First-principles data

[LDA] SnGe6Si (space group I-4), +3% biaxial strain in the (001) plane: lowest q = 0 optical phonon frequency ν_opt (minus sign if imaginary) = 76.05 cm-1